amorphous SiO2 with 4.1 F per nm², reaction Mo(PhEt)2 → Mo(PhEt)* + PhEt (Mo(PhEt)2 = bis(ethylbenzene)molybdenum), 1.45 nm² cell
functional: r2SCAN+rVV10
remark: one patch of a glass that a learned potential made; the slab has a lower form
Mo–F separation at the saddle point for the bond that forms: 3.36 angstrom
smallest of the 6 scissile molybdenum–carbon bond distances at the transition state: 2.17 angstrom
longest molybdenum–carbon distance in the transition state among the 6 such bonds broken in the reaction: 3.11 angstrom
lower limit of the transition-state imaginary frequency: 134 cm^-1

bare ruthenium(10-10), reaction MoF6 → MoF5* + F*, 0.92 nm² cell
functional: r2SCAN+rVV10
remark: r2SCAN+rVV10's magnetism here may be an artefact
dTS(Mo–F) of the bond cleaved in the reaction: 2.98 angstrom
lower limit of the transition-state imaginary frequency: 63 cm^-1
ZPE(TS) − ZPE(separated reactants): -0.02 eV